DFT results

According to DFT (PBEsol), a (101) slab of tetragonal FePt4Zn in P4/mmm (10.6 Å thick film) has a mean distance to the closest neighbouring atom of 2.585 angstrom, a slab thickness between the outermost nuclei of 9.500 angstrom and a minimum atomic pair distance r_min of 2.548 angstrom.
At the WC level, tetragonal Bi2InSr in P4/mmm shows a density of states within about 0.4 eV of the Fermi energy of 0.476 states/eV per atom.